Calculated properties

compound & space group & functional & result \\
\hline
CuAs2O4 & P42/mbc & r2SCAN meta-GGA & 1D u_rms(Cu) at 0 K 0.046 angstrom; 1D u_rms(As) at 0 K 0.045 angstrom; 1D u_rms(O) at 0 K 0.065 angstrom \\
monoclinic Bi₂O₁₀Se₃ & #15 & r2SCAN meta-GGA & 1D u_rms(Bi) at 0 K 0.036 angstrom; 1D u_rms(Se) at 0 K 0.040 angstrom; 1D u_rms(O) at 0 K 0.069 angstrom \\